DFT results

alpha-quartz silica, C-N pair (CSi–NO) by hybrid DFT (HSE06) (remark: the host may rearrange around C_Si–N_O(+1)) -> transition level above valence band (+1/0) 2.15 eV, transition level below conduction band (+1/0) 5.63 eV
orthorhombic Lu₂CaO₄ (No. 62) by r2SCAN with HSE06 band edges -> p type limit above valence band 1.13 eV, n type limit below conduction band 0.63 eV
hexagonal AlNb₄C₃ (No. 194), dilute Cu solute by DFT (r2SCAN) (remark: it replaces Al; with a chemical potential of -0.49 eV for the replaced atom) -> heat of solution from its element 0.28 eV
wurtzite AlSb (P63mc), Sb on Al's site by r2SCAN+rVV10 with HSE06 band edges (remark: further charges may be stable) -> zero phonon line (electron capture at charge +1) 0.92 eV, relaxation energy (electron capture at charge +1) 0.09 eV, emission peak if radiative (electron capture at charge +1) 0.83 eV, emission width at 300 K (electron capture at charge +1) 0.16 eV
Y3AlC (Pm-3m), (210) surface, ending in half a plane of YAl over Y2C by DFT (r2SCAN) -> surface energy 1.55 J/m²
tetragonal zirconium dioxide, diffusion of interstitial H, singly negative by RPA+ on r2SCAN's orbitals (remark: this method missed its lab check) -> migration barrier (in all three dimensions) 1.15 eV
NdSF (P4/nmm), P on S's site by hybrid DFT (HSE06) (remark: 4f levels left out) -> transition level above valence band (+3/+1) 0.87 eV, transition level below conduction band (+3/+1) 1.29 eV, transition level above valence band (+1/-1) 1.48 eV, transition level below conduction band (+1/-1) 0.68 eV
BN (F-43m), Si on N's site by hybrid DFT (HSE06) -> zero phonon line (electron capture at charge 0) 2.97 eV, relaxation energy (electron capture at charge 0) 0.68 eV, mean phonon energy (electron capture at charge 0) 136 meV, lower bound on the Huang Rhys factor (electron capture at charge 0) 5.0, classical barrier to nonradiative capture (electron capture at charge 0) 1.94 eV, emission peak if radiative (electron capture at charge 0) 2.29 eV
BaCuSeF (P4/nmm), Se vacancy by r2SCAN with HSE06 band edges -> transition level above valence band (+2/0) 0.57 eV, transition level below conduction band (+2/0) 1.98 eV, transition level above valence band (0/-1) 1.94 eV, transition level below conduction band (0/-1) 0.61 eV, transition level above valence band (-1/-2) 2.15 eV, transition level below conduction band (-1/-2) 0.40 eV
diamond cubic silicon, Te-C pair (Te(Si)–Cᵢ) by hybrid DFT (HSE06) (remark: the host may rearrange around Te_Si–C_i(+1); the host may rearrange around Te_Si–C_i(0)) -> transition level above valence band (+1/0) 0.60 eV, transition level below conduction band (+1/0) 0.55 eV
CuGaOS (P21/c), Si on Ga's site, in the growth that favours it most by r2SCAN with HSE06 band edges -> formation energy with Fermi level at valence band top (charge +1) 1.33 eV, formation energy with Fermi level at valence band top (charge 0) 2.64 eV
SrCuScSe2S (Cmcm), S vacancy by r2SCAN with HSE06 band edges (remark: further charges may be stable) -> emission width at 300 K (hole capture at charge +1) 0.35 eV
tetragonal silver tantalate(201) slab, outermost layer a half-occupied layer of AgO, subsurface O, from the bulk band edges by hybrid DFT (HSE06) -> electron affinity 3.75 eV
2H-aluminum nitride, B-Li pair (BAl–LiAl) by PBE0 (remark: the host may rearrange around B_Al–Li_Al(+2); the host may rearrange around B_Al–Li_Al(+1)) -> transition level above valence band (+2/+1) 0.72 eV
KMo6S8 (R-3), (01-12) surface, ending in half a plane of S over Mo by DFT (r2SCAN) -> tensile surface stress averaged over directions 0.2 N/m
tetragonal NiLaBN (No. 129), dilute Al solute by DFT (r2SCAN) (remark: it replaces B; with a chemical potential of -0.64 eV for the replaced atom) -> heat of solution from its element 0.12 eV
orthorhombic Sc₃Se (No. 63) by DFT (r2SCAN) -> nearest neighbours (Sc–Se) 2.75 Å
trigonal Tb₂SiCl₂ (No. 164), native Si interstitial (Siᵢ) by r2SCAN+rVV10 with HSE06 band edges (remark: further charges may be stable; 4f levels left out) -> transition level above valence band (+2/+1) 0.15 eV, transition level below conduction band (+2/+1) 0.03 eV, transition level above valence band (+1/0) 0.18 eV, transition level below conduction band (+1/0) 0.01 eV
monoclinic C₉H₅N₃ (No. 14), self-trapped electron by r2SCAN+rVV10 (remark: the carrier may be free) -> trapping energy 0.09 eV, level below conduction band 0.24 eV, distortion energy 0.15 eV
monoclinic PdS₂O₈(100) slab (No. 12), outermost layer O, subsurface S, O and 2 O, from the bulk band edges by hybrid DFT (HSE06) -> ionization energy 10.40 eV
monoclinic AgLa₂P₂O (No. 12), O-site C (CO) by r2SCAN with HSE06 band edges (remark: further charges may be stable) -> transition level above valence band (-1/-2) 0.18 eV, transition level below conduction band (-1/-2) 0.40 eV
monoclinic lanthanum magnesium titanate (No. 14), O vacancy (VO), atomic position 4e: 0.33, 0.22, 0.04 by r2SCAN with HSE06 band edges (remark: further charges may be stable) -> zero phonon line (hole capture at charge +1) 3.36 eV, relaxation energy (hole capture at charge +1) 0.91 eV, mean phonon energy (hole capture at charge +1) 58 meV, lower bound on the Huang Rhys factor (hole capture at charge +1) 15.7, classical barrier to nonradiative capture (hole capture at charge +1) 1.65 eV, emission peak if radiative (hole capture at charge +1) 2.45 eV
hexagonal Pt₅Ca(101̄1) slab (No. 191), outermost layer a half-occupied layer of Pt, subsurface Pt and CaPt₂ by DFT (r2SCAN) -> outer atoms move out from slab middle (Pt) -0.10 Å
NaErS2 (R-3m), Zr on Er's site by DD-RSH-CAM (remark: further charges may be stable; 4f levels left out) -> transition level above valence band (+1/0) 3.08 eV, transition level below conduction band (+1/0) 0.85 eV, transition level above valence band (0/-1) 3.73 eV, transition level below conduction band (0/-1) 0.20 eV